Simulation summary

[r²SCAN+D4] Al₈N₇P (Cm, monoclinic): calculated largest gap near EF = 0.949 eV, calculated HOMO-LUMO gap = 0.949 eV
[HSEsol] SnSi₂Ge₃ (Pmm2, orthorhombic): calculated largest gap near EF = 0.427 eV, calculated HOMO-LUMO gap = 0.427 eV
[rev-vdW-DF2] TiSnS4 (P3m1), neutral S-on-Sn antisite (site 2 of 2), 36-atom cell: calculated largest gap near EF = 0.381 eV, calculated HOMO-LUMO gap = 0.381 eV
[HLE16] polonium tetraiodide (PoI₄) (P1̄, triclinic), sulfur substituting for iodine (S_I) (2-fold site), substituted fraction x = 1/24 (remark: doubtful): calculated largest gap near EF = 0.815 eV